Formula & Space group & System & Theory & Remark & Result \\
\hline
vanadium aluminum carbide MAX phase & - & Se substituting for C, 1/8 substitution & DFT-r2SCAN & - & unit cell dimension a 2.938 Å; c 13.22 Å; average of the 6 shortest interatomic distances from the doping site 2.253 Å; relative variation of the volume per atom 4.523 % \\
triclinic Ag₃MnO₈P₂ & P1̄, no. 2 & - & DFT-HSE06 & - & unit cell dimension a 4.793 Å; unit-cell parameter b 5.243 Å; c 7.647 Å \\
monoclinic AlIn₂N₇Sc₄ & C2/m, no. 12 & - & DFT-r2SCAN & - & unit cell dimension a 13.87 Å; unit-cell parameter b 3.169 Å; c 7.769 Å \\
rhombohedral Mn₃Nb₂Pt & R3̄m, no. 166 & Au substituting for Pt, 1/4 substitution & DFT-r2SCAN & - & unit cell dimension a 4.741 Å; c 12.84 Å; average of the 12 shortest interatomic distances from the doping site 2.692 Å; relative variation of the volume per atom 0.508 % \\
monoclinic yttrium disulfide & C2/m, no. 12 & La substituting for Y, 1/8 substitution & DFT-r2SCAN & - & unit cell dimension a 8.853 Å; unit-cell parameter b 4.334 Å; c 7.364 Å; average of the 7 shortest interatomic distances from the doping site 2.913 Å; relative variation of the volume per atom 1.989 % \\
SnGe3 & I-42d & - & DFT-r2SCAN & - & unit cell dimension a 5.914 Å; c 11.74 Å \\
mullite-type Al₄Bi₂O₉ & - & Zr substituting for Bi, 1/4 substitution & DFT-r2SCAN & - & unit cell dimension a 7.580 Å; unit-cell parameter b 8.161 Å; c 5.704 Å; average of the 4 shortest interatomic distances from the doping site 2.106 Å; relative variation of the volume per atom -1.478 % \\
La2NiTiO6 & P21/c & - & DFT-HSE06 & - & unit cell dimension a 5.527 Å; unit-cell parameter b 5.585 Å; c 9.582 Å; density ρ 6.601 g cm⁻³; ⟨dNN⟩ 2.051 Å; ∠(a, c) of the conventional cell 125.2 ° \\
monoclinic CuLi₂NiO₄ & P2/m, no. 10 & Co substituting for Ni, 1/4 substitution & DFT-r2SCAN & - & unit cell dimension a 5.042 Å; unit-cell parameter b 2.763 Å; c 5.077 Å; average of the 6 shortest interatomic distances from the doping site 1.907 Å; relative variation of the volume per atom 0.776 % \\
trigonal C₂TaV & P3, no. 143 & - & DFT-r2SCAN & - & unit cell dimension a 5.179 Å; c 5.809 Å \\
cubic Al₃₂Pd₁₅W & Im3̄m, no. 229 & - & DFT-r2SCAN & - & unit cell dimension a 11.83 Å \\
FrAg3S2 & P-3m1 & - & DFT-r2SCAN & - & unit cell dimension a 5.929 Å; c 6.399 Å \\
Hf2STe3 & Pm & Sb substituting for Te (site 2 of 3), 1 in 12 & r2SCAN+D3(BJ) & - & unit cell dimension a 6.707 Å; unit-cell parameter b 3.850 Å; c 6.685 Å; average of the 3 shortest interatomic distances from the doping site 2.899 Å; relative variation of the volume per atom -1.311 % \\
WC-type ruthenium monoboride & - & W substituting for Ru, 1/18 substitution & DFT-r2SCAN & - & unit cell dimension a 2.860 Å; c 2.859 Å; average of the 6 shortest interatomic distances from the doping site 2.216 Å; relative variation of the volume per atom 0.709 % \\
monoclinic bismuth disulfide & C2/m, no. 12 & - & r2SCAN+D3(BJ) & - & unit cell dimension a 15.80 Å; unit-cell parameter b 4.022 Å; c 11.41 Å \\
C54 titanium disilicide & - & vanadium substituting for Ti, 1/12 substitution & DFT-r2SCAN & - & unit cell dimension a 4.760 Å; unit-cell parameter b 8.194 Å; c 8.506 Å; average of the 10 shortest interatomic distances from the doping site 2.633 Å; relative variation of the volume per atom -0.939 % \\
triclinic Al₂CdS₃Se & P1, no. 1 & - & DFT-r2SCAN & - & unit cell dimension a 5.625 Å; unit-cell parameter b 5.688 Å; c 6.467 Å \\
Cr3Ge & Pm-3n & Mg substituting for Ge, 1 in 8 & DFT-r2SCAN & - & unit cell dimension a 4.557 Å; average of the 12 shortest interatomic distances from the doping site 2.579 Å; relative variation of the volume per atom 0.726 % \\
ε-FeSi-type nickel monosilicide & - & vanadium substituting for Ni, 1/16 substitution & DFT-r2SCAN & - & unit cell dimension a 4.477 Å; average of the 7 shortest interatomic distances from the doping site 2.408 Å; relative variation of the volume per atom 0.876 % \\
tetragonal AsCr₂ & P4/nmm, no. 129 & Mn substituting for Cr (9-fold site), 1/16 substitution & DFT-r2SCAN & doubtful & unit cell dimension a 3.838 Å; c 6.334 Å; average of the 9 shortest interatomic distances from the doping site 2.734 Å; relative variation of the volume per atom 0.470 % \\
LaYGe3 & Cmcm & - & DFT-r2SCAN & - & unit cell dimension a 4.377 Å; unit-cell parameter b 26.91 Å; c 4.012 Å; density ρ 6.264 g cm⁻³; ⟨dNN⟩ 2.769 Å; minimum distance between any two atoms 2.494 Å \\
SnGe4 & C2/m & - & DFT-r2SCAN & - & unit cell dimension a 7.155 Å; unit-cell parameter b 4.136 Å; c 17.24 Å \\
MgZn2O3 & Cc & - & DFT-HSE06 & - & unit cell dimension a 5.590 Å; unit-cell parameter b 9.675 Å; c 5.600 Å; density ρ 4.727 g cm⁻³; ⟨dNN⟩ 1.970 Å; ∠(a, c) of the conventional cell 109.6 ° \\
reidite (ZrSiO4) & I41/a & Sb substituting for Si, 1 in 8 & DFT-HSE06 & - & unit cell dimension a 4.795 Å; c 10.50 Å; average of the 4 shortest interatomic distances from the doping site 1.955 Å; relative variation of the volume per atom 2.912 % \\